Calculated properties

Within B3LYP-D4/C-PCM, the second transition state in the aqueous cleavage of the B-O bond of B(OH)2-OSi(OH)3 (a cluster model of borosilicate glass) by HF (3 further explicit waters, etchant at 1 mol/L, associative path; at this point: H transfer) is found to have a B–O_LG distance (LG: leaving group) of 1.568 angstrom and a magnitude of the imaginary wavenumber of 391 cm^-1.
The point defect Sb_Ga in IGZO (P2/m) (Ga and Zn ordered in rows, charge +1, spin 1/2, about Cs symmetry, nucleus: O with 1 Sb at 2.02 Å and 3 In at 2.25 to 2.27 Å, 2.02 Å from the atom with the most spin) was studied in DD-PBE0 on HSE06 geometries (remark: this charge is never the stable one), where its Fermi contact hyperfine coupling a_iso of ¹⁷O equals -89.8 MHz, its ¹⁷O dipolar hyperfine coupling T (A∥ = a_iso + 2T) equals -15.1 MHz, its nuclear quadrupole coupling constant of ¹⁷O equals -3.45 MHz and its net spin within the atom's Voronoi cell equals 0.094 electrons.
Within binary-encounter-Bethe (BEB) theory on Hartree-Fock orbitals with an ωB97M-V threshold, gaseous NClBr (name: bromochloronitrogen) (remark: not checked against measurements) is found to have a total electron-impact ionization cross section at 10 eV of 0.00107 Å², a total electron-impact ionization cross section at 12 eV of 0.294 Å², a total electron-impact ionization cross section at 15 eV of 1.35 Å², a total electron-impact ionization cross section at 20 eV of 3.28 Å², a total electron-impact ionization cross section at 30 eV of 5.94 Å² and a total electron-impact ionization cross section at 50 eV of 8.09 Å².
the gas-phase dissociative electron attachment e⁻ + Fe(NO) → Fe⁻ + NO was studied in ωB97M-V//ωB97X-D3(BJ) (remark: not checked against measurements; a ground state's spin is unsure; spin-contaminated), where its thermochemical threshold E_th(0 K) equals 0.68 eV.
a single Ni atom adsorbed on a suspended 2H-WS2 monolayer was studied in rev-vdW-DF2, where its favored charge state with the Fermi energy at the gap centre equals 0.00 e.
The reaction O-H* + MoCp2H2 → O-MoH2(C5H5)* + CpH (MoCp2H2 = bis(cyclopentadienyl)dihydridomolybdenum) at a full inhibitor layer of acetylacetone (enol) (bound by Hacac + OH* → C5H7O2* + H2O; 3.6 per nm²) on amorphous Al2O3 with 7.2×10¹⁴ OH/cm² (1.11 nm² slab cell, gas phase at 10 Pa) was studied in transition-state theory on HSE06-D3(BJ)//r²SCAN+rVV10 (remark: not checked against measurements; from a constrained structure, not a true saddle; one patch of a glass that a learned potential made; the slab has a lower form; with estimated vibrations), where its Arrhenius activation energy of the reaction from the adsorbed state at 250 °C equals 5.00 eV, its log10 of the surface reaction rate constant relative to the adsorbed state, k in s⁻¹, T = 250 °C equals -35.9 and its lg of the reactive collision probability at the surface at 250 °C equals -47.6.
oxygen at the Σ13 (431) symmetric tilt boundary about the [-111] axis in fcc copper (substitutional solute on the Cu site, 3.07 atoms nm⁻²) was studied in LAK + Landauer transport (remark: the same calculation in r2SCAN missed its lab check on pure metals' clean boundaries; may not be converged), where its solute-induced increase in specific grain boundary resistance equals 0.479 fΩ m², its specific resistance equals 0.626 fΩ m², its mean electron reflection probability equals 41.9 % and its Landauer conductance per unit cross-sectional area equals 0.6699 ×10¹⁵ S/m².
The point defect Pt_Hf in HZO (Pc) (spin magnetic moments of 0 and 1 μB in charge states -2 and -3, respectively, metastable in charge state -3) was studied in HISS (remark: one charge is never the lowest (negative U); the host also self-traps holes; such values missed their lab check), where its vertical PL energy, valence band hole captured by the defect at q = -3 equals 3.90 eV.
Within ωB97M-V/SMD//B3LYP-D4 with no outer waters, the aqueous conversion of [Si(C4H5O6)(OH)3] (tetrahedral, singlet, ligand bound by 1 alcohol O, protonated at alcohol O and carboxyl O ×2) to [Si(C4H4O6)(OH)2] (tetrahedral, singlet, ligand bound by 2 alcohol O, protonated at carboxyl O ×2) (balanced by liquid water; ligand, in any protonation state: L-tartrate) (remark: not checked against measurements) is found to have a standard Gibbs free energy change at 25 °C of 9.7 kJ mol⁻¹.
Within HSE06 hybrid DFT, an N atom (bonded to 3 Si at 1.67 to 1.84 Å; 1.8 Å from the defect's centre; 1.8 Å into the amorphous Si3N4 from the interface) at a Si dangling bond (backed by two N and one O) (charge 0; spin moment 1 μB; 0.7 Å into the amorphous Si3N4 from the interface) in a stack of SiO2-on-Si3N4 structure (remark: one small model of the interface) is found to have a N IAO charge (ground state) of -1.10 e.
The reaction HfCl4 → HfCl3* + Cl* at a full inhibitor layer of N,N-dimethylaniline (bound by PhNMe2 → C8H10N* + ½ H2; 2.0 per nm²), less one molecule per cell, on bare (110) face of tungsten (1.48 nm² slab cell, gas phase at 10 Pa) was studied in transition-state theory on optB88-vdW//r²SCAN+rVV10 (remark: not checked against measurements; from a constrained structure, not a true saddle; the product can fall back, so it assumes a further step that takes 1 s; with estimated vibrations), where its common logarithm of the net per-site reaction rate in s⁻¹ at 150 °C, competition from other reactions ignored equals -3.9, its common logarithm of the net per-site reaction rate in s⁻¹ at 250 °C, competition from other reactions ignored equals -3.0 and its common logarithm of the net per-site reaction rate in s⁻¹ at 350 °C, competition from other reactions ignored equals -2.5.
Within r2SCAN meta-GGA, N_O in amorphous In-Ga-Zn-O (In:Ga:Zn = 3:1:2) (O site, original bond lengths Zn–O 1.93 Å, In–O 2.17 Å, Zn–O 2.22 Å, In–O 2.26 Å, E_F at the CBM, referenced to ½N2 and ½O2) (remark: a learned potential made the glass; not checked against measurements, and a related check on crystals missed; a single hole may be bound too weakly; one site in one model) is found to have an E^f (q = 0) of 4.69 eV.
Within rev-vdW-DF2, the saddle point for O migration into the Ir(111) surface (O coverage 10.3 nm⁻² (6 per cell), least strongly bound atom between its lowest-energy surface and subsurface (depth ≤ 2.15 Å) sites, others stay on the surface) (remark: the saddle leads to a state with a displaced host atom) is found to have an O height above the topmost atoms of the clean surface of 0.31 angstrom, a d_min(O–Ir) of 1.98 angstrom, a shortest distance from the O atom to another O atom of 2.42 angstrom, a r(O···O) to the closest other O in the layer of 2.42 angstrom and an atoms-in-molecules (AIM) charge of oxygen of -0.82 e.
Within r²SCAN+rVV10, H2 adsorbed on adsorbate-free (010) face of NiSi (Miller indices referred to the Pnma cell with b shortest) (lateral cell area: 1.13 nm²) (remark: not checked against measurements; the slab has a lower form) is found to have an adsorption energy of the intact molecule, negative when bound of -0.33 eV.
Within r2SCAN meta-GGA, the metal with the most spin at an O vacancy (charge +1) in amorphous In-Ga-Zn oxide (In:Ga:Zn = 3:2:1) (remark: not checked against measurements; a learned potential made the glass; this method's Ga and In couplings were 30 to 70% too small in two measured radicals; the isotropic part lacks core polarization; such forms are almost never the stable ones; most sites may ionize in a larger cell) is found to have an isotropic ¹¹⁵In hyperfine coupling (mean over 8 sites where that is In) of 2802 MHz, an A_iso(¹¹⁵In) (min. of 8 sites where that metal is In) of 1672 MHz, a maximum isotropic ¹¹⁵In hyperfine coupling constant among 8 sites where that atom is In of 4391 MHz, a scatter (1σ) of the isotropic ¹¹⁵In hyperfine coupling (over 8 sites where that is In) of 863 MHz, an isotropic ¹¹⁵In hyperfine coupling (mean over the 5 sites where it's bonded to 4 O) of 2718 MHz and an isotropic ¹¹⁵In hyperfine coupling (mean over the 3 sites where it's bonded to 5 O) of 2942 MHz.
An O atom (bonded to 2 Ga and 1 Zn; 1.91 Å from the defect) at interstitial H (charge -1; as a hydroxyl; nearest metals Ga at 2.4 Å, Zn at 2.4 Å, Ga at 2.7 Å, Ga at 2.8 Å and Ga at 2.8 Å) in amorphous Ga-Zn-O with Ga:Zn = 1:1 was studied in r2SCAN meta-GGA (remark: such values missed their lab check; a learned potential made the glass; metals trap two of the electrons, and in HSE06 such forms are almost never as stable as charge +1; includes a lasting rearrangement of the glass), where its C_Q(¹⁷O) equals 3.88 MHz and its quadrupolar asymmetry parameter η_Q equals 0.62.